Calculated properties

SevenNet-l3i5 (machine-learned potential) run on LiIrNiGa [F-43m] finished: volume = 12.5 Å³ per atom
PBEsol run on Cl2LaPrS2 [P4mm, #99], (1,1) superlattice finished: density of states within about 0.4 eV of the Fermi level = 0.903 states/eV per atom, spin polarisation near the Fermi level = 99.72 %, largest spin moment on one atom = 1.927 μB
r2SCAN run on GeNiRuSiSr [Imm2, #44], (1,1) superlattice finished: volume = 18.1 Å³ per atom
WC run on L12 CoPt3 finished: density of states within about 0.4 eV of the Fermi level = 1.347 states/eV per atom, spin polarisation near the Fermi level = -43.63 %, largest spin moment on one atom = 1.939 μB [experimental value: ordered moment = 1.64 μB (L1_2 ordered, for Co, bulk, chemically ordered, polarized neutron scattering)]